DFT results

[CCSD(T)//ωB97X-D3(BJ)] gaseous GeH2(NH2), name: amidodihydridogermanium (remark: not checked against measurements): VIE = 7.70 eV, first adiabatic ionization energy = 6.80 eV, EA (vertical) = 0.67 eV, adiabatic electron affinity E_ea = 1.41 eV, anion vertical detachment energy = 2.21 eV